Simulation summary

Compound, Symmetry, Case, Theory, Remark, Result
LiMgO2, "P4/mmm, tetragonal", P = 10 GPa, PET-OMAD-S (machine-learned potential), -, volume 9.2 Å³/atom
Co3FeSi4, "R3, rhombohedral", -, MACE-MPA-0 (machine-learned potential), -, energy of formation -0.61 eV/atom
ordered Al0.2Sc0.8N, "R-3m, rhombohedral", -, PET-OMat-S (machine-learned potential), -, volume 10.9 Å³/atom
Tl2V4O9, "C2/m, monoclinic", -, PBE+U, -, net moment 0.27 μB/atom
GeHfO4, P21/c, -, r2SCAN, -, transverse speed of sound in a polycrystal 3.861 km/s; elastic Debye temperature 578.3 K
BaPd2P2, P4/mmm, -, AM05, doubtful: it includes the strain energy of another functional's geometry, energy of formation -0.83 eV/atom
TaVMoO8, "Cm, monoclinic", -1% [001] uniaxial strain, r²SCAN+rVV10, -, hole mass (harmonic mean over directions) 2.248 m_e
PdNi, "P-6m2, hexagonal", -, PBEsol, -, energy of formation 0.10 eV/atom